Crystal; Functional; Remark; Energy of the triplet relative to the singlet [kJ/mol]
gaseous Mo(NH2NH)Cp2Cl; PBE0-D3(BJ)//ωB97X-D3(BJ); -; 34.6
gaseous Cu(NH2)2I; r2SCAN-D4//ωB97X-D3(BJ); spin-contaminated; 18.8
gaseous PtCp(OH)3; r2SCAN-D4//ωB97X-D3(BJ); -; 2.7